Simulation summary

amorphous HfO2 on an amorphous In3GaZn2O8 substrate, O atom (bonded to 1 O at 1.46 Å and 2 Hf at 2.19 to 2.32 Å; 2.7 Å from the defect's centre; 3.9 Å into the amorphous HfO2 from the interface) at interstitial O (charge 0; 2.8 Å into the amorphous HfO2 from the interface) in a stack by PBEsol ΔSCF on HSE06 geometries (remark: atoms' shifts narrowly missed their lab check; one small model of the interface; includes a wider rearrangement of the stack; atoms move off their sites; a final state kept from drawing electrons into an empty level) => core-level O 1s binding-energy shift (relative to the mean line inside the amorphous HfO2 without the defect) 2.18 eV, initial-state part of the O 1s shift (relative to the mean line inside the amorphous HfO2 without the defect) 2.17 eV, final-state (screening) part of the O 1s shift (relative to the mean line inside the amorphous HfO2 without the defect) 0.01 eV
clean, dimerized Si0.5Ge0.5(100) with p(2x2) dimer buckling, O atom (bonded to C, and to Si of the surface) of intact adsorbed HCOOH, 0.82 nm⁻² coverage by PBEsol ΔSCF on r2SCAN+rVV10 geometries (remark: not checked against measurements; one random arrangement of the alloy; less sure, as electrons probably drifted into a level that the hole pulls down) => core-level O 1s binding-energy shift (relative to O bonded to C in gaseous HCOOH) -0.33 eV
a-In-Ga-O (cation ratio In:Ga = 1:2), O atom (neighbours Ga at 1.87 Å (which has 5 O), Ga at 2.06 Å (5 O), In at 2.24 Å (5 O), In at 2.51 Å (6 O)), melt-quench model no. 5, without defects by r2SCAN ΔSCF (remark: not checked against measurements; a learned potential made the glass) => core-level O 1s binding-energy shift (relative to its element's mean in the defect-free film) -0.24 eV
(0001) face of hexagonal-phase La2O3 after hydroxylation, with OH at an areal density of 10.0 nm⁻², surface O atom (bonded to 2 H and 2 La; donating an H bond to O; 0.2 Å above the adsorbate-free surface's top heavy atom) beside reacted B2H6 (rearranged), 0.83 nm⁻² coverage by r2SCAN ΔSCF on r2SCAN+rVV10 geometries (remark: its lab check passed, but had no case like this; one of several forms of this termination; the surface is metastable, as it has a lower form; the substrate's O line converged slowly; other products may be lower; a little less sure, as it converged slowly) => core-level O 1s binding-energy shift (relative to the substrate's own line) 4.30 eV, final-state (screening) part of the O 1s shift (relative to the substrate's own line) 1.97 eV